Computed values

| crystal | space group | case | theory | remark | E_surf [J/m2] |
|---|---|---|---|---|---|
| zinc blende mercury(II) selenide | - | (110) face, slab thickness = 13.1 Å | r2SCAN+D3(BJ) | doubtful: it includes the strain energy of another functional's geometry | 0.29 |
| Ni2GeSi | P2_1/m, No. 11 | (010) face, slab thickness = 10.1 Å | SevenNet-l3i5 (machine-learned potential) | - | 1.41 |
| AgSi4 | Fmmm, No. 69 | (100) face, slab thickness = 7.4 Å | SCC-DFTB (tight binding) | - | 0.40 |
| LuGa3 | Pm-3m | (111) surface, 4.8 Å film | WC | doubtful: it includes the strain energy of another functional's geometry | 1.12 |
| AlRhTh | P-62m, No. 189 | (10-10) face, slab thickness = 18.4 Å | SevenNet-0 (machine-learned potential) | - | 1.06 |
| Li2ZnSi3 | P3m1 | (11-20) surface, 6.1 Å film | MACE-MPA-0 (machine-learned potential) | - | 0.68 |
| orthorhombic caesium lead bromide | Pnma, No. 62 | (010) face, slab thickness = 4.7 Å | DFT (PBE) | - | 0.09 |
| beta-trigermanium tetranitride | - | (0001) face, slab thickness = 6.2 Å | PBE+D3 | doubtful: it includes the strain energy of another functional's geometry | 2.02 |
| TiHfGe2Si2 | C2, No. 5 | (100) face, slab thickness = 8.8 Å | DFT (PBE) | - | 1.48 |
| SnTi2 | P6_3/mmc, No. 194 | (11-20) face, slab thickness = 9.4 Å | DFT (PBE) | doubtful: it includes the strain energy of another functional's geometry | 1.28 |
| wurtzite gallium(III) antimonide | P6_3mc, No. 186 | (11-20) face, slab thickness = 12.8 Å | DFT (PBE) | doubtful: it includes the strain energy of another functional's geometry | 0.38 |
| zirconium titanate | Pmn2_1, No. 31 | (100) face, slab thickness = 7.8 Å | DFT (r2SCAN) | - | 0.53 |
| gallium bismide | P4/nmm, No. 129 | (001) face, slab thickness = 18.8 Å | DFT (PBE) | doubtful: it includes the strain energy of another functional's geometry | 0.11 |
| YAlO3 | Pnma | (100) surface, 8.0 Å film | revPBE | doubtful: it includes the strain energy of another functional's geometry | 1.19 |
| CuIr | P-6m2, No. 187 | (11-20) face, slab thickness = 6.6 Å | DFT (PBEsol) | - | 2.51 |
| SnCuNi2 | Cmcm, No. 63 | (001) face, slab thickness = 4.3 Å | DFT (PBE) | - | 1.10 |